Calculations on Sn3STe2 [I4/mmm] with DFT (r2SCAN) yield a mass per unit volume of 5.965 g/cm^3, an avg. NN distance r_NN of 2.994 angstrom, a lattice parameter a of 4.399 angstrom, a unit cell dimension c of 18.51 angstrom and a ⟨d⟩ from the Sn site to its 6 NNs of 3.107 angstrom.
With DFT (r2SCAN), we obtain for WNb [Cmmm] (cell parameters taken from WMo) a compression modulus of 326 GPa.
With rVV10, we obtain for GeSnS3Se [P3m1] a softest optical mode frequency at q = 0 (negative if unstable) of 27.81 cm⁻¹.
Calculations on Sn3S4Se2 [P3m1] with rev-vdW-DF2 yield a V/N of 24 Å^3/atom.
With vdW-DF-cx, we obtain for CoPt3Ge2Si2 [Pm] a formation energy of -0.5 eV per atom.
Calculations on CrBr2 [P-1] (-0.5% (001) biaxial strain) with DFT (LDA) yield a maximum local spin moment of 4.006 μ_B.
Calculations on Ba2HfTiO6 [Fm-3m] with DFT (LDA) (remark: doubtful: the cells may differ in a second way, such as a distortion that only some of them made, so their differences needn't come from the stated change) yield a V/N of 13 Å^3/atom.
Calculations on half-Heusler HfNiSi with WC yield a calculated minimum vertical band gap of 1.095 eV.
With DFT (r2SCAN), we obtain for ThIr2Si2 [P4/nmm] (+1.5% (001) biaxial strain) (remark: without LO-TO splitting) a maximum zone-center phonon frequency (no LO-TO splitting) of 435 cm⁻¹.
With SevenNet-l3i5 (machine-learned potential), we obtain for ZrNi3 [Pm-3m] (on the lattice of TiNi3) a G_VRH of 76.41 GPa, a polycrystalline Young's modulus (Hill) of 212.2 GPa, an elastic modulus C11 of 390.7 GPa, an elastic modulus C12 of 281.2 GPa, an elastic modulus C44 of 95.54 GPa and a Poisson's ratio (Hill) of 0.389.
Calculations on WMoCSi [P3m1] with PET-MAD-S 1.6 (machine-learned potential) yield a V/N of 12 Å^3/atom.
Calculations on CoNbAl6 [C2/m] with DFT (LDA) yield a ⟨d⟩ from the Co site to its 12 NNs of 2.691 angstrom.
With PBE+D3(BJ), we obtain for WSTe [P-6m2] a V/N of 20 Å^3/atom.
With MACE-MPA-0 (machine-learned potential), we obtain for α-Ca2SiO4 [P-3m1] a formation energy of -3.1 eV per atom. Experimentally, Ca2SiO4 (larnite, P21/c) has a formation enthalpy of -2307 kJ/mol (298 K).
Calculations on an isolated sheet of VS2 (under an in-plane biaxial strain of +2.4%) with DFT (r2SCAN) (remark: doubtful) yield a work function Φ of 5.5 eV.
Calculations on an isolated sheet of CdSn3O4 with DFT (r2SCAN) yield a hole effective mass m_h* harmonically averaged over directions of 3.983 m₀.